crystal	space group	case	functional	remark	calculated band gap [eV]	expt.
Sn4Cu3Ag7Pd2	Pm, no. 6	-3.6% strain applied along the [001] axis	LDA	-	0.00	-
GeSiN2O	Cm, no. 8	-	LDA	-	3.38	-
GeSi2N4	Pm, no. 6	-	B3LYP	-	5.50	-
MgZnO2	P3m1	-	PBE0@PBE	-	4.21	Mg0.5Zn0.5O (alloy): band gap 4.5 eV (film, metastable solid solution)
Heusler InPd2Mg	-	-	r2SCAN	-	0.00	-
HfTaNb2N4	P3m1	P3m1 order with 10% unlike pairs	r2SCAN	-	0.00	-
SnSiO4	Cmmm	-1.5% biaxial strain in the (010) plane	PBE0@PBE	-	5.17	-
TiSn3Te8	R-3m	-	HSEsol	-	0.00	-
ReW2NbS8	Pmm2, no. 25	-	LDA	-	0.61	-
SnNi2	P63/mmc, no. 194	-	PBEsol	-	0.00	-
ordered InSb0.25As0.75	P3m1, no. 156	(0001) plane strained biaxially by +1.6%	PBE	-	0.00	-
MoNiBa2Se6	Fm-3m, no. 225	at 3 gigapascals	PBE	-	0.00	-
TiSnPb2O6	P4mm, no. 99	-	PBE	doubtful	2.06	-
ordered Ga0.5Al0.5N	P3m1, no. 156	+1% strain applied along the [11-20] axis	HSE06	-	4.16	-
tungsten disulfide (WS2)	P63/mmc, no. 194	(0001) plane strained biaxially by +3.6%	MS2	-	0.55	unstrained WS2 (layer-type, P63/mmc): band gap 1.35 eV
h-BN	P63/mmc	+0.8% uniaxial strain along [1-100]	GW (G0W0@PBE)	-	5.03	unstrained BN (h-BN, P63/mmc): band gap 5.97 eV (approximate)
wurtzite aluminum nitride	P63mc, no. 186	-	r2SCAN	-	4.67	band gap 5.9 eV (wurtzite, 300 K)
AlGaYN3	C2/m, no. 12	-	PBE	-	1.94	-
CuInS2	P3m1, no. 156	constrained to the ScCuS2 lattice	HSEsol	-	1.29	unstrained CuInS2 (chalcopyrite): band gap 1.5 eV (direct, rounded value)
Y2In3AlN6	Cm	-	AM05	-	0.62	-
ordered ZrTa0.5Nb0.5S2Se2	-	sheet, under an in-plane biaxial strain of +0.75%	r2SCAN	-	0.00	-
SnCdSe2	P-6m2, no. 187	-	r2SCAN+rVV10	-	0.00	-
Cr3VB3C	Amm2, no. 38	(001) plane strained biaxially by -1.6%	PW91	-	0.00	-
ordered Ge0.5Si0.5O2	Fmmm, no. 69	at 4 gigapascals	PBE	-	4.39	-